Calculated properties

wurtzite AlN (space group P63mc), Ge on Al's site next to O on N's site, charge -2, atom: Ge with 3 N at 2.11 to 2.52 Å and 2 Al at 2.70 Å, part of the defect by DFT-r2SCAN -> Bader charge of Ge (ground state) -0.12 e
IrAl3 (space group P63/mmc), Na3As-type structure, in tension along [2-1-10], other stresses relaxed by DFT-PBEsol (remark: past the first instability in r2SCAN) -> true tensile stress (at 5% tensile strain) 6.59 GPa, true tensile stress (at 7.5% tensile strain) 10.6 GPa, true tensile stress (at 10% tensile strain) 14.1 GPa, true tensile stress (at 12.5% tensile strain) 17.1 GPa, true tensile stress (at 15% tensile strain) 19.2 GPa, true tensile stress (at 17.5% tensile strain) 20.3 GPa
Si–O bond cleavage in Si(OSiH₃)F₂-OSiH₃ (a cluster model of SiO₂) by OH⁻ in aqueous solution, microsolvated by 6 additional waters, etchant at 1 mol L⁻¹, second alternative to the lowest-energy path found, associative mechanism by r²SCAN-D4/SMD//B3LYP-D4 (remark: this method missed its lab check) -> Gibbs energy barrier at 25 °C (largest rise from the reactants or any minimum reached first) 59.6 kJ/mol
intermediate of the gas-phase ligand exchange ScCp3 + AlCl3 → ScCp2Cl + AlCpCl2, spin singlet, original and newly formed bonds coexisting by ωB97M-V//ωB97X-D3(BJ) (remark: not checked against measurements) -> enthalpy at 298 K relative to the separated reactants -155.9 kJ/mol